First-principles data

compound; space group; system; theory; remark; result
Hf₂VS₆; R3̄, rhombohedral; -; rMGGAC; -; net magnetic moment 0.11 μB/atom
CTe2; Pnma; -; r2SCAN+D3(BJ); -; hole mass (harmonic mean over directions) 0.619 m_e
C₆H₆N₂O₂Te; P1̄, triclinic; (001) biaxial strain, ε = +1%; r2SCAN+rVV10+SOC; -; calculated band gap 2.35 eV
ordered MoVS₀.₅Te₃.₅; P3m1, trigonal; -0.5% strain applied along the [0001] axis; TASK; -; net magnetic moment 0.17 μB/atom
NaLiRaSnS4; I-4; on the lattice of NaLiRaSnSe4; HSE06; -; "onset of strong absorption (10 per μm) 4.130 eV; reflectance at 589 nm 12.73 %; refractive index at 589 nm 2.109; extinction coefficient at 589 nm 0.000; refractive index at 193 nm 2.380; extinction coefficient at 193 nm 1.665"
Hf₂TaCo₉; R3̄m, rhombohedral; -; r2SCAN; doubtful: a missing or small moment may come from starting with too little spin, or none; formation energy -0.03 eV/atom
YFeC2; P4/nmm; -; PET-OMat-S (machine-learned potential); -; "elastic constant C44 67.19 GPa; Poisson's ratio (Hill average) 0.276; longitudinal speed of sound in a polycrystal 6.833 km/s; transverse speed of sound in a polycrystal 3.803 km/s; elastic Debye temperature 558.6 K"
Ti₃Ga₄; Immm, orthorhombic; -; PBEsol; -; calculated band gap 0.00 eV
C₇H₄BrNS; P2₁, monoclinic; -; rVV10; -; mean electron effective mass 2.25 m_e
RuPtAl₂; Pmmm, orthorhombic; P4/mmm-type order, 33% pairs of dissimilar atoms; PET-MAD-S 1.6 (machine-learned potential); -; volume 13.7 Å³/atom
Ru₃Pd₃Al₅Sn; Cmm2, orthorhombic; (001) biaxial strain, ε = +0.5%; r2SCAN; -; volume 14.3 Å³/atom
NiPdSn₂; P2₁/m, monoclinic; -; r2SCAN; -; density of states within about 0.2 eV of the Fermi level 0.405 states/eV per atom
Pd₂Ni₃In₂; C2/m, monoclinic; strained +4.5% in shear between [100] and [010]; PBEsol; -; calculated band gap 0.00 eV
WAs; Pnma; +3% biaxial strain in the (001) plane; r2SCAN; -; volume 16.9 Å³/atom
CaCrF6; Fm-3m; -; PBEsol; -; formation energy -3.03 eV/atom
ordered Cd₀.₂₅Hg₀.₂₅Zn₀.₅S; I4̄2m, tetragonal; -; MACE-MPA-0 (machine-learned potential); -; bulk modulus 59 GPa